Simulation summary

DFT-LDA run on Cu₂MgO₃ (No. 99) (remark: doubtful) finished: density of states within about 0.4 eV of the Fermi level = 0.309 states/eV per atom
GGA-PBE run on AlGa₃N₄ (No. 8), ordered, space group Cm, 33% unlike pairs finished: volume = 11 Å³ per atom
SevenNet-l3i5 (machine-learned potential) run on Ru₃Cu (No. 166) finished: elastic constant C44 = 76.60 GPa, Poisson's ratio (Hill average) = 0.378, longitudinal speed of sound in a polycrystal = 6.051 km/s, transverse speed of sound in a polycrystal = 2.680 km/s, elastic Debye temperature = 375.2 K
PET-OMat-S (machine-learned potential) run on CuAg₂Mn₃ (No. 156) finished: volume = 15 Å³ per atom